Computed values

crystal & symmetry & case & theory & remark & result \\
\hline
InGa3As4 & Pmm2 & -0.5% biaxial strain in the (010) plane & DFT (LDA) & - & elastic strain energy 0.522 meV per atom; average in-plane stress (tensile positive) -0.724 GPa \\
LiRbCl$_{2}$ & P4/nmm & +2.4% uniaxial strain parallel to [001] & DFT-PBEsol & - & elastic strain energy 1.423 meV per atom; uniaxial stress (tension positive) 0.816 GPa \\
AlB$_{2}$N$_{3}$ & P3m1 & -1% (11-20) biaxial strain & DFT-PBEsol & - & elastic strain energy 3.414 meV per atom; average in-plane stress (tensile positive) -7.380 GPa \\
InGaTe3 & Cmc21 & +4.5% uniaxial strain along [100] & DFT (LDA) & - & elastic strain energy 9.455 meV per atom; uniaxial stress (tension positive) 2.039 GPa \\
TiZrTe$_{4}$ & P2/m & [010]–[100] shear strain: +3.6% & DFT (LDA) & - & elastic strain energy 2.370 meV per atom; shearing stress 0.760 GPa \\
GaIn$_{3}$As$_{3}$Sb & Pm & +0.75% uniaxial strain parallel to [001] & PET-OMat-S (machine-learned potential) & - & elastic strain energy 0.346 meV per atom; uniaxial stress (tension positive) 0.498 GPa \\
PbO$_{2}$ (lead dioxide) & C2/m & +2% uniaxial strain parallel to [010] & hybrid DFT (HSE06) & - & elastic strain energy 3.090 meV per atom; uniaxial stress (tension positive) 3.284 GPa \\
B$_{3}$N$_{2}$P & Imm2 & -0.5% (100) biaxial strain & PET-MAD-S 1.6 (machine-learned potential) & - & elastic strain energy 0.765 meV per atom; average in-plane stress (tensile positive) -3.349 GPa \\
AuSn2 & Pnnm & +4.5% biaxial strain in the (010) plane, other dimensions held & PET-OMat-S (machine-learned potential) & doubtful: it relaxed to a cell whose proportions differ from the given one's by over 8% & elastic strain energy 35.18 meV per atom; average in-plane stress (tensile positive) 4.120 GPa \\
Mg2Sc2MoWO8 & C2/m & +1.5% uniaxial strain along [010], other dimensions held & PET-OMat-S (machine-learned potential) & not the ground state; doubtful: it relaxed to a cell whose proportions differ from the given one's by over 8% & elastic strain energy 2.064 meV per atom; uniaxial stress (tension positive) 3.433 GPa \\
Ca$_{2}$SF$_{2}$ & P-3m1 & [0001]–[1-100] shear strain: +4.5% & r2SCAN+D4 & - & elastic strain energy 5.610 meV per atom; shearing stress 2.314 GPa \\
2H-tungsten diselenide & P6$_{3}$/mmc & [11-20]–[1-100] shear strain: +3.6% & PET-OMAD-S+D3(BJ) (machine-learned potential) & - & elastic strain energy 6.073 meV per atom; shearing stress 2.897 GPa \\